Simulation summary

* CaCeBi₂O₆ (No. 10), element: O, temperature: 1200, vacancies: 2: PET-OMat corrected by r2SCAN, by classical dynamics log₁₀ D*(O) (value or upper bound, 1200 K, 2% O vacancies, MD with a DFT-corrected MLIP) -5.33 cm²/s, log₁₀ σ_O (ionic, 1200 K, 2% of O sites vacant, value or upper limit) 0.12 log₁₀ of S/cm, O diffusion activation energy Ea (2% of O sites vacant, MD with a DFT-corrected MLIP) 0.57 eV
* BaLa₂O₄ (No. 227), element: O, temperature: 1200, vacancies: 2: PET-MAD corrected by r2SCAN, by classical dynamics log₁₀ D*(O) (value or upper bound, 1200 K, 2% O vacancies, MD with a DFT-corrected MLIP) -6.70 cm²/s, log₁₀ σ_O (ionic, 1200 K, 2% of O sites vacant, value or upper limit) -1.48 log₁₀ of S/cm, O diffusion activation energy Ea (2% of O sites vacant, MD with a DFT-corrected MLIP) 0.70 eV
* La₈Co₃Ga₅O₂₄ (No. 148), element: O, temperature: 1200, vacancies: 2: PET-MAD corrected by r2SCAN+U, by classical dynamics (remark: an upper limit) log₁₀ D*(O) (value or upper bound, 1200 K, 2% O vacancies, MD with a DFT-corrected MLIP) -7.07 cm²/s, log₁₀ σ_O (ionic, 1200 K, 2% of O sites vacant, value or upper limit) -1.58 log₁₀ of S/cm
* Sr₆Ni₄Ga₂O₁₇ (No. 2), element: O, temperature: 1200, vacancies: 2: PET-MAD corrected by r2SCAN+U, by classical dynamics log₁₀ D*(O) (value or upper bound, 1200 K, 2% O vacancies, MD with a DFT-corrected MLIP) -5.89 cm²/s, log₁₀ σ_O (ionic, 1200 K, 2% of O sites vacant, value or upper limit) -0.25 log₁₀ of S/cm, O diffusion activation energy Ea (2% of O sites vacant, MD with a DFT-corrected MLIP) 0.12 eV
* lanthanum orthotantalate (No. 15), element: O, temperature: 1200, vacancies: 2: PET-MAD corrected by r2SCAN, by classical dynamics log₁₀ D*(O) (value or upper bound, 1200 K, 2% O vacancies, MD with a DFT-corrected MLIP) -6.74 cm²/s, log₁₀ σ_O (ionic, 1200 K, 2% of O sites vacant, value or upper limit) -1.35 log₁₀ of S/cm, O diffusion activation energy Ea (2% of O sites vacant, MD with a DFT-corrected MLIP) 0.47 eV
* LaSm3Bi8O18 (P2), element: O, temperature: 1200, vacancies: 2: PET-OMat corrected by r2SCAN, by classical dynamics log₁₀ D*(O) (value or upper bound, 1200 K, 2% O vacancies, MD with a DFT-corrected MLIP) -5.19 cm²/s, log₁₀ σ_O (ionic, 1200 K, 2% of O sites vacant, value or upper limit) 0.25 log₁₀ of S/cm, O diffusion activation energy Ea (2% of O sites vacant, MD with a DFT-corrected MLIP) 0.48 eV
* Ca₂NdNbO₆ (No. 146), element: O, temperature: 1200, vacancies: 2: PET-OMat corrected by r2SCAN, by classical dynamics log₁₀ D*(O) (value or upper bound, 1200 K, 2% O vacancies, MD with a DFT-corrected MLIP) -6.37 cm²/s, log₁₀ σ_O (ionic, 1200 K, 2% of O sites vacant, value or upper limit) -1.22 log₁₀ of S/cm
* 2H-barium nickel trioxide, element: O, temperature: 1200, vacancies: 2: PET-MAD corrected by r2SCAN+U, by classical dynamics (remark: an upper limit) log₁₀ D*(O) (value or upper bound, 1200 K, 2% O vacancies, MD with a DFT-corrected MLIP) -8.45 cm²/s, log₁₀ σ_O (ionic, 1200 K, 2% of O sites vacant, value or upper limit) -3.04 log₁₀ of S/cm
* BaNiO₂ (No. 63), element: O, temperature: 1200, vacancies: 2: PET-MAD corrected by r2SCAN+U, by classical dynamics (remark: an upper limit) log₁₀ D*(O) (value or upper bound, 1200 K, 2% O vacancies, MD with a DFT-corrected MLIP) -8.19 cm²/s, log₁₀ σ_O (ionic, 1200 K, 2% of O sites vacant, value or upper limit) -2.93 log₁₀ of S/cm